{"compound": "AgFe₂SbTe₄", "space_group": "Ama2", "method": "r2SCAN+rVV10", "remark": "not the ground state; doubtful: it includes the strain energy of another functional's geometry", "formation energy [eV/atom]": 0.10}
{"compound": "Ti₅Ir₃Ga₂", "space_group": "P3m1", "method": "r²SCAN", "formation energy [eV/atom]": -0.37}
{"compound": "CsTlPdSe₂", "space_group": "Imm2", "method": "MACE-MPA-0 (machine-learned potential)", "formation energy [eV/atom]": -0.65}
{"compound": "GeMg₃O₄", "space_group": "R3̄m", "method": "RPA@r2SCAN", "formation energy [eV/atom]": -2.36}
{"compound": "CePt₂Zn₃", "space_group": "P6/mmm", "method": "GGA-PBEsol", "formation energy [eV/atom]": -0.64}
{"compound": "Ba2Cu2BiSb", "space_group": "P-4m2", "method": "GGA-PBEsol", "formation energy [eV/atom]": -0.43}
{"compound": "Cd₄Bi₃SbO₁₄", "space_group": "C2/m", "method": "SevenNet-l3i5 (machine-learned potential)", "formation energy [eV/atom]": -0.99}
{"compound": "In₃Al₃As₂Sb₄", "space_group": "P3m1", "method": "r²SCAN", "formation energy [eV/atom]": -0.29}
{"compound": "Na₂TlPS₄", "space_group": "I4̄2m", "method": "GGA-PBEsol", "formation energy [eV/atom]": -0.72}
{"compound": "BaSr₂S₃", "space_group": "C2/c", "method": "rev-vdW-DF2", "formation energy [eV/atom]": -2.33}
{"compound": "Sc2InSe", "space_group": "R3m", "method": "r²SCAN", "formation energy [eV/atom]": -1.09}
{"compound": "TlF", "space_group": "P6₃/mmc", "method": "HSE", "remark": "doubtful: it includes the strain energy of another functional's geometry", "formation energy [eV/atom]": -1.68, "experiment": "TlF (α): formation enthalpy = -77.8 kcal/mol, or -1.69 eV/atom (298 K)"}
{"compound": "Sc2Hf2Pd9Pt3", "space_group": "Fmm2", "method": "PET-OMat-S (machine-learned potential)", "formation energy [eV/atom]": -0.94}
{"compound": "Al₃B₅N₈", "space_group": "P6̄m2", "method": "LDA", "remark": "doubtful: it includes the strain energy of another functional's geometry", "formation energy [eV/atom]": -0.73}
{"compound": "Fe₆AlSn", "space_group": "P4/mmm", "method": "r²SCAN", "remark": "doubtful: it includes the strain energy of another functional's geometry", "formation energy [eV/atom]": 0.03}
{"compound": "ordered ZnS₀.₂₅Se₀.₇₅", "space_group": "Pmn2₁", "method": "r²SCAN", "formation energy [eV/atom]": -0.87}
{"compound": "BaYSi₄", "space_group": "P6/mmm", "method": "HSE", "remark": "doubtful: it includes the strain energy of another functional's geometry", "formation energy [eV/atom]": -0.45}
{"compound": "NbCo₂Ag", "space_group": "Fm3̄m", "method": "LDA", "formation energy [eV/atom]": 0.05}
{"compound": "C₃H₃BrN₂O₃", "space_group": "P2₁/m", "method": "LDA", "formation energy [eV/atom]": -0.30}
{"compound": "AgIrPt4Al8", "space_group": "P2/m", "method": "HSE", "formation energy [eV/atom]": -0.98}
{"compound": "MnCo2Pt9", "space_group": "P4/mmm", "method": "LDA", "remark": "doubtful: it includes the strain energy of another functional's geometry", "formation energy [eV/atom]": -0.09}
{"compound": "YCuO₃", "space_group": "R3̄c", "method": "MS-B86bl", "formation energy [eV/atom]": -1.89}
{"compound": "C₁₆H₁₀HgN₄O₂", "space_group": "P1̄", "method": "LAK", "remark": "doubtful: it includes the strain energy of another functional's geometry", "formation energy [eV/atom]": -0.14}
{"compound": "Fe2Cr3Se8", "space_group": "R3m", "method": "optB88-vdW", "formation energy [eV/atom]": -0.41}